We ran r2SCAN+U on monoclinic Ni₉O₁₃Zn₂ (C2/m) and found that its avg. Bader charge (Zn) is 1.39 e, its avg. Bader charge (Ni) is 1.36 e and its avg. Bader charge (O) is -1.15 e.

We ran DFT (r2SCAN) on orthorhombic AgCa₃In (Cmcm) and found that its avg. Bader charge (Ca) is 1.20 e, its avg. Bader charge (Ag) is -1.66 e and its avg. Bader charge (In) is -1.95 e.

When orthorhombic AcC₂NaO₆ (Pmc2₁) is calculated with DFT (r2SCAN), the avg. Bader charge (Na) is 0.90 e, the avg. Bader charge (Ac) is 2.41 e, the avg. Bader charge (C) is 2.35 e and the avg. Bader charge (O) is -1.34 e.

We ran r2SCAN+rVV10 on monoclinic C₅H₄CoNO₃P (P2₁/c) and found that its avg. Bader charge (N) is -1.36 e, its avg. Bader charge (H) is 0.11 e, its avg. Bader charge (Co) is 1.38 e, its avg. Bader charge (C) is 0.07 e, its avg. Bader charge (P) is 3.71 e and its avg. Bader charge (O) is -1.51 e.

We ran DFT (r2SCAN) on NaCaY(SO4)3 (R3c) and found that its avg. Bader charge (Na) is 0.92 e, its avg. Bader charge (Ca) is 1.69 e, its avg. Bader charge (Y) is 2.39 e, its avg. Bader charge (S) is 4.13 e and its avg. Bader charge (O) is -1.45 e.

When monoclinic Br₃CsTi (C2/m) is calculated with r2SCAN+U+rVV10, the avg. Bader charge (Cs) is 0.87 e, the avg. Bader charge (Ti) is 1.43 e and the avg. Bader charge (Br) is -0.77 e.

When orthorhombic Cl₃NaPb (Cmcm) is calculated with r2SCAN+rVV10, the avg. Bader charge (Na) is 0.90 e, the avg. Bader charge (Pb) is 1.32 e and the avg. Bader charge (Cl) is -0.74 e.

We ran DFT (r2SCAN) on trigonal CaGeO₆W (P3̄1c) and found that its avg. Bader charge (Ca) is 1.69 e, its avg. Bader charge (Ge) is 2.55 e, its avg. Bader charge (W) is 3.15 e and its avg. Bader charge (O) is -1.23 e.

When orthorhombic Ag₃Cu₃Zn₂ (Amm2) is calculated with DFT (r2SCAN), the avg. Bader charge (Cu) is -0.01 e, the avg. Bader charge (Ag) is -0.19 e and the avg. Bader charge (Zn) is 0.30 e.

When monoclinic ordered CaIrGa₁.₅Al₀.₅ (Cm) is calculated with DFT (r2SCAN), the avg. Bader charge (Ca) is 1.40 e, the avg. Bader charge (Ir) is -2.24 e, the avg. Bader charge (Ga) is 0.06 e and the avg. Bader charge (Al) is 1.50 e.

When monoclinic Ba₂LaS₃ (C2/m) is calculated with r2SCAN+rVV10, the avg. Bader charge (Ba) is 1.34 e, the avg. Bader charge (La) is 1.79 e and the avg. Bader charge (S) is -1.49 e.

When tetragonal GaIr₂Li₄Si (P4̄m2) is calculated with DFT (r2SCAN), the avg. Bader charge (Li) is 0.84 e, the avg. Bader charge (Ir) is -1.95 e, the avg. Bader charge (Ga) is 0.05 e and the avg. Bader charge (Si) is 0.48 e.

We ran r2SCAN+rVV10 on rhombohedral CsI₆Rb₂Sb (R3) and found that its avg. Bader charge (Cs) is 0.81 e, its avg. Bader charge (Rb) is 0.84 e, its avg. Bader charge (Sb) is 1.11 e and its avg. Bader charge (I) is -0.60 e.

When BaSnRuO6 (P-31c) is calculated with DFT (r2SCAN), the avg. Bader charge (Ba) is 1.71 e, the avg. Bader charge (Sn) is 2.54 e, the avg. Bader charge (Ru) is 2.26 e and the avg. Bader charge (O) is -1.08 e.

We ran r2SCAN+U on triclinic OTi (P1) and found that its avg. Bader charge (Ti) is 1.45 e and its avg. Bader charge (O) is -1.45 e.

When monoclinic PuRb₂Se₄Th (P2/m) is calculated with r2SCAN+rVV10, the avg. Bader charge (Rb) is 0.78 e, the avg. Bader charge (Th) is 2.16 e, the avg. Bader charge (Pu) is 1.55 e and the avg. Bader charge (Se) is -1.32 e.